Computed values

* cobalt metal (Fm-3m), (111) surface, 10.1 Å film: PBE surface energy 2.10 J/m2; vs observed: Co (Fm-3m): mean surface energy 2.282 J/m² (high temperature, near melting point)
* AlIn2As2Sb (Imm2), (100) surface, 4.4 Å film: SevenNet-l3i5 (machine-learned potential) surface energy 0.38 J/m2